{"formula": "Sr2TiMoO6", "sg": "P4/mmm", "xc": "DFT (PBEsol)", "DOS within ~0.2 eV of EF [states/eV per atom]": 0.244}